* bare Mo(110) versus amorphous SiO2 with 4.1 OH per nm², initial uptake of bis(tert-butylimido)bis(dimethylamido)molybdenum after the inhibitor acetylacetone (enol) (100 Pa; a layer with a one-molecule gap in each cell wherever it stays), precursor at 10 Pa: transition-state theory on rev-vdW-DF2//r2SCAN+rVV10 (no better than guessing on published processes) (remark: this method missed its lab check on sticking probabilities; first steps on ideal surfaces, not a film's selectivity; one patch of a glass that a learned potential made; the limits are for a further step that takes 1 s or no time; the slab has a lower form; this approach missed its lab check on selectivity; uptake on Mo(110) may be too low; uptake on SiO2 may be too high) lower limit of the common logarithm of the Mo(110)-to-SiO2 uptake-rate ratio at 350 °C -21.4, upper limit of log10(R_Mo(110)/R_SiO2) for uptake at 350 °C -19.5